First-principles data

1. rhombohedral Ge3Si4C3 (R3m), pressure: 1.5 GPa: PET-OMat-S (machine-learned potential) V/N 15.0 Å^3/atom
2. orthorhombic Al6Ru2Mo (Fmmm), biaxially strained by +1% in the (001) plane: DFT-r2SCAN mean density of states in a window of roughly ±0.2 eV centred on EF 0.658 states/eV per atom, strain-induced change in total energy 2.617 meV/atom, direction-averaged in-plane stress σip (positive for tension) 2.740 GPa
3. Mo5CrN6 (C2/m): PET-OMat-S (machine-learned potential) lowest optical phonon frequency at Γ (imaginary shown as negative) -185.7 cm-1
4. hexagonal CuAu2Co2Sb (P-6m2): rMGGAC (remark: doubtful: the run may have ended in a false, metastable or unconverged electronic or spin state) mean density of states in a window of roughly ±0.2 eV centred on EF 0.650 states/eV per atom, spin polarization near EF -30.54 %, largest on-site spin moment 1.981 μB
5. tetragonal HfCrF6 (I4/mmm), antiferromagnetic order between adjacent (101) planes: SCAN+rVV10 largest on-site spin moment 3.753 μB
6. Mg2InSbO6 (R3): DFT-HSE06 calculated band gap 4.10 eV
7. tetragonal IrTaTi2 (P42/mmc): DFT-HSE06 (remark: doubtful: it includes the strain energy of another functional's geometry) ΔHf -0.64 eV/atom
8. tetragonal Bi4PbSnBe2 (I-4): optPBE-vdW mean density of states in a window of roughly ±0.2 eV centred on EF 0.162 states/eV per atom
9. hexagonal IrGe (P63/mmc): DFT-PBEsol calculated band gap 0.00 eV; vs experimental value: IrGe (B13, MnP type, Pnma): band gap 0 eV (a metal, no gap)
10. monoclinic Cu2Pd8Fe (C2/m), biaxially strained by -1% in the (001) plane: MACE-MPA-0 (machine-learned potential) strain-induced change in total energy 2.236 meV/atom, direction-averaged in-plane stress σip (positive for tension) -2.478 GPa
11. rhombohedral VB3 (R-3m): RPA@r²SCAN ΔHf -0.47 eV/atom
12. tetragonal Au12WMg3 (P4/mmm): DFT-PBEsol V/N 16.9 Å^3/atom
13. CuInNiSn2 (P3m1): LAK (remark: doubtful: it includes the strain energy of another functional's geometry) ΔHf 0.16 eV/atom
14. rhombohedral CrW2ZrC4 (R3m): MVS mean density of states in a window of roughly ±0.2 eV centred on EF 0.372 states/eV per atom, spin polarization near EF 1.99 %, largest on-site spin moment 2.482 μB
15. triclinic C22H12N2O2S (P-1), pressure: 4 GPa: rVV10 (remark: without LO-TO splitting) highest optical phonon frequency at Γ 3221 cm-1
16. tetragonal SnGaMn (I4/mmm), antiferromagnetic order between adjacent (100) planes: DFT-PBEsol mean density of states in a window of roughly ±0.4 eV centred on EF 0.661 states/eV per atom, largest on-site spin moment 2.606 μB, E − EFM (FM-initialized reference) 66.06 meV per Mn atom
17. tetragonal ordered YGa0.5Al0.5 (P4/mmm): PET-OMat-S (machine-learned potential) ΔHf -0.51 eV/atom
18. orthorhombic C2Cl4N3As (Cmcm): DFT (LDA) ΔHf -0.17 eV/atom
19. monoclinic Ru3Ge4 (C2/m): MACE-MPA-0 (machine-learned potential) lowest optical phonon frequency at Γ (imaginary shown as negative) 70.77 cm-1
20. HfTiO4 (P-421m), +1.6% biaxial strain in the (001) plane, other dimensions held: DFT-PBEsol lowest optical phonon frequency at Γ (imaginary shown as negative) -81.69 cm-1, average ε∞ 6.108, static refractive index n(0) averaged over directions 2.471, linear birefringence (e-ray index minus o-ray index) 0.167; vs experimental value: HfTiO4 (orthorhombic, Pbcn): refractive index 2.08 (film, at 550 nm, as deposited, XPS Hf:Ti 0.48:0.52)
21. NaScS2 (P63/mmc): DFT (LDA) modulus of rigidity (Hill average) 35.28 GPa, E_Hill 88.81 GPa, elastic constant C11 128.5 GPa, elastic constant C12 36.92 GPa, elastic constant C13 30.63 GPa
22. rhombohedral Co3Ge2S2 (R-3m), [0001], [1-100] shear strain component = +2.25%: MACE-MPA-0 (machine-learned potential) strain-induced change in total energy 1.601 meV/atom, shear stress 1.604 GPa
23. tetragonal AuNi2Pd9 (P4/mmm): DFT (LDA) mean density of states in a window of roughly ±0.4 eV centred on EF 1.562 states/eV per atom, spin polarization near EF -26.43 %, largest on-site spin moment 0.750 μB
24. orthorhombic TaSrNO2 (Pmc21), -2% strain applied along the [010] axis: DFT-HSE06 a-axis lattice constant 3.996 Å, lattice constant b 5.652 Å, unit-cell parameter c 5.783 Å, volumetric mass density 7.999 g cm⁻³, nearest-neighbor distance averaged over all atoms 2.077 Å, minimum distance from Ta to its nearest neighbors 1.886 Å
25. monoclinic MoScCa2O6 (C2/m): PBEsol+DMFT calculated band gap 0.00 eV
26. hexagonal WV2CrN4 (P-6m2), ordering with P-6m2 symmetry, 18% of pairs unlike: DFT-PBEsol mean density of states in a window of roughly ±0.4 eV centred on EF 0.497 states/eV per atom
27. NiAs-type VS (P63/mmc): DFT (LDA) mean density of states in a window of roughly ±0.2 eV centred on EF 0.778 states/eV per atom, mean magnitude of the group velocity on the Fermi surface 3.523 10⁵ m/s
28. Zr4NiPd3Sb4 (Fmm2): rev-vdW-DF2 ΔHf -0.49 eV/atom
29. orthorhombic PdSiS (Pca21): PET-OMat-S (machine-learned potential) (remark: without LO-TO splitting) highest optical phonon frequency at Γ 429 cm-1
30. Ni3Ag6InSb (Cm), +0.5% uniaxial strain along [010]: DFT-PBEsol V/N 15.7 Å^3/atom
31. monoclinic VIn2F6 (C2/m), antiferromagnetic order between adjacent (110) planes: DFT-HSE06 calculated band gap 0.54 eV
32. tetragonal ordered Ba2.5Sr0.5LaIn4 (I4/mmm), biaxially strained by +2% in the (100) plane: DFT-PBEsol V/N 35.2 Å^3/atom